Simulation summary

According to LAK, a neutral Sr interstitial in SrGe2 (P-3m1) (27-atom cell, Ge-rich) (remark: doubtful: it includes the strain energy of another functional's geometry) has a ΔE_f of 6.03 eV.

According to GGA-PBEsol, the neutral Sb vacancy (site 2 of 2) in ordered Sb₂Se₁.₅Te₁.₅ (P-1) (vs. pure elements, 30 atoms/cell) has a ΔE_f of 1.50 eV.

According to PET-OMAD-S (machine-learned potential), the neutral Te vacancy (next to 3 Sb and 3 Te) in GST124 (R-3m) (vs. pure elements, 28 atoms/cell) has a ΔE_f of 0.51 eV.

At the PBE+D3 level, a neutral Te vacancy (site 2 of 6) in Bi5SbTe9 (Cm) (30-atom cell, from the pure elements) (remark: doubtful: it includes the strain energy of another functional's geometry) shows a ΔE_f of 1.76 eV.

At the MACE-MPA-0 (machine-learned potential) level, a neutral Zn vacancy (site 4 of 4) in MgZn4O5 (Cm) (30-atom cell, from the pure elements) shows a ΔE_f of 4.54 eV.

At the MACE-MPA-0 (machine-learned potential) level, a neutral Mn-on-Ni antisite defect in Ni₄Mn₃Al (Im-3m) (vs. pure elements, 32 atoms/cell) shows a ΔE_f of 0.76 eV.

At the PET-OMat-S (machine-learned potential) level, a neutral Al-on-Ru antisite defect in RuAl₂ (I4/mmm) (supercell size: 27 atoms, chemical potential limit: Ru-rich) shows a ΔE_f of 3.91 eV.

At the r²SCAN+D3(BJ) level, the neutral In vacancy in zinc-blende indium antimonide (supercell size: 32 atoms, chemical potential limit: In-rich) (remark: doubtful: it includes the strain energy of another functional's geometry) shows a ΔE_f of 2.97 eV.

According to r²SCAN, the neutral Si vacancy in MgZnSiO₄ (Imma) (vs. pure elements, 28 atoms/cell) has a ΔE_f of 12.48 eV.

At the GGA-PBE level, the neutral Sn vacancy in ordered Sn₀.₁₂₅Ge₀.₇₅Si₀.₁₂₅ (P3m1) (vs. pure elements, 32 atoms/cell) (remark: doubtful: it includes the strain energy of another functional's geometry) shows a ΔE_f of 1.11 eV.

According to PBE+D3(BJ), the neutral Te vacancy (site 2 of 6) in Bi₃SbTe₆ (Cm) (vs. pure elements, 30 atoms/cell) has a ΔE_f of 1.95 eV.

At the PBE+D3(BJ) level, the neutral Se vacancy (site 1 of 4) in NbW₃S₄Se₄ (Pm) (vs. pure elements, 24 atoms/cell) shows a ΔE_f of 3.20 eV.

According to GGA-PBE, the neutral P vacancy (site 6 of 10) in Ga₁₀AlInP₁₀As₂ (P1) (vs. pure elements, 24 atoms/cell) (remark: doubtful: it includes the strain energy of another functional's geometry) has a ΔE_f of 1.58 eV.

At the MACE-MPA-0 (machine-learned potential) level, a neutral O self-interstitial in InGaAl₂O₆ (Cm) (vs. pure elements, 30 atoms/cell) shows a ΔE_f of 1.79 eV.

According to revPBE+D3(BJ), the neutral Se vacancy (3-fold site) in a sheet of antimony selenide (supercell size: 35 atoms, chemical potential limit: Se-rich) (remark: doubtful: it includes the strain energy of another functional's geometry) has a ΔE_f of 1.65 eV.

According to PET-OMAD-S (machine-learned potential), a neutral Cd-on-Ag antisite defect in AgCd (Pm-3m) (supercell size: 32 atoms, chemical potential limit: Ag-rich) has a ΔE_f of 0.26 eV.

According to revPBE, the neutral Cd vacancy in zinc-blende cadmium oxide (supercell size: 32 atoms, chemical potential limit: O-rich) (remark: doubtful: it includes the strain energy of another functional's geometry) has a ΔE_f of 3.11 eV.

According to GGA-PBEsol, neutral Li in an interstitial position in Cd₆S₅Te (P3m1) (vs. pure elements, 36 atoms/cell) has a ΔE_f of -0.33 eV.

According to RPBE, a neutral Y-on-Ta antisite defect (site 1 of 2) in LaYTa₂O₈ (C2) (vs. pure elements, 24 atoms/cell) (remark: doubtful: it includes the strain energy of another functional's geometry) has a ΔE_f of 4.12 eV.

At the PET-OMAD-S (machine-learned potential) level, the neutral Na vacancy in NaSb₂ (Fd-3m) (supercell size: 48 atoms, chemical potential limit: Sb-rich) (remark: doubtful: the cell's symmetry or starting geometry may have kept it from a lower structure) shows a ΔE_f of 0.45 eV.

According to SevenNet-0 (machine-learned potential), the neutral Ga vacancy (site 3 of 4) in Ga₂AlAs₂Sb (P1) (vs. pure elements, 24 atoms/cell) has a ΔE_f of 1.82 eV.

According to GGA-PBEsol, the neutral S vacancy (site 2 of 2) in Cd₃S₂Se (P31m) (vs. pure elements, 36 atoms/cell) has a ΔE_f of 2.51 eV.

At the GGA-PBE level, a neutral Zr-on-Nb antisite defect in ZrNbF₆ (Fm-3m) (vs. pure elements, 32 atoms/cell) shows a ΔE_f of -2.95 eV.

According to MACE-MPA-0 (machine-learned potential), a neutral As self-interstitial in Ga₂NAs (P3m1) (vs. pure elements, 32 atoms/cell) has a ΔE_f of 2.44 eV.